DFT results

optPBE-vdW predicts that Ba$_{2}$Cu$_{3}$Se$_{5}$ (Cmmm) has a calculated electronic band gap of 0.00 eV.
hybrid DFT (HSE06) predicts that Cd$_{2}$ZnS$_{3}$ (P6$_{3}$mc) has a calculated electronic band gap of 2.37 eV.
DFT (PBEsol) predicts that AuIn$_{2}$SbTe$_{2}$ (I$\bar{4}$m2) has a calculated electronic band gap of 0.00 eV.
mBEEF gives WV$_{4}$C$_{5}$ (P$\bar{6}$m2) (lattice parameters set to WMo$_{4}$C$_{5}$ values) a calculated electronic band gap of 0.00 eV.